Calculated properties

Q: What does DFT (r2SCAN) give for a freestanding 1.09-nm-thick (110)-oriented thin film of Ir in Fm-3m, No. 225 (8 atomic layers, with 9.5 H atoms/nm² adsorbed in an ordered layer on the top face, 300 K, current along [001]) (remark: not checked against measurements)?
A: The ballistic electrical conductance per unit transverse length is 14.9 G₀/nm, the Sharvin conductance per unit cross section GSh/A is 1.06 ×10¹⁵ S/m², the ratio of ballistic conductance per cross-sectional area to that of the bulk is 0.523 and the σ/σ_bulk (same constant τ) is 0.244.